Calculated properties

HSE06 (partly with r2SCAN force constants) + T-matrix gives Er on Ga's site in ZnInGaO4 (space group R3m) (ordered model, neutral) (remark: not checked against measurements; the real, disordered material conducts heat much less well) a ν_res for phonon scattering of 2.3 THz.
rev-vdW-DF2 gives EtCpH/Ru(10-11) (EtCpH: 1-ethylcyclopentadiene) (remark: this method missed its lab check) an adsorption energy, with more negative values meaning stronger binding of -2.88 eV and a formation energy with CH4(g) and H2(g) as reference states of 4.23 eV.